DFT results

Au2CdSiS2Se2 (space group C2) was studied in GGA-PBEsol (remark: without LO-TO splitting), where its highest zone-center phonon equals 457 cm-1. Within GGA-PBEsol, intermetallic LaPd6Bi (space group #123) (remark: without LO-TO splitting) is found to have a highest zone-center phonon of 166 cm-1. intermetallic Ni4IrCu2 (space group #12) was studied in PET-OMat-S (machine-learned potential) (remark: without LO-TO splitting), where its highest zone-center phonon equals 270 cm-1. Y2InGaAl3P7 (space group #8) was studied in PET-OMat-S+D3(BJ) (machine-learned potential) (remark: without LO-TO splitting), where its highest zone-center phonon equals 442 cm-1. C8H12O4 (space group #2) (external pressure of 4 GPa) was studied in r²SCAN+D3(BJ) (remark: without LO-TO splitting), where its highest zone-center phonon equals 3614 cm-1. Within PET-OMat-S (machine-learned potential), TiMoPbC (titanium molybdenum lead carbide) (space group #186) (remark: without LO-TO splitting) is found to have a highest zone-center phonon of 606 cm-1. Ba2SrMoO6 (barium strontium molybdenum oxide) (space group #225) was studied in PET-OMAD-S (machine-learned potential) (remark: without LO-TO splitting), where its highest zone-center phonon equals 809 cm-1. Within MACE-MPA-0 (machine-learned potential), HgAlN3O6 (space group #146) (remark: without LO-TO splitting) is found to have a highest zone-center phonon of 1409 cm-1.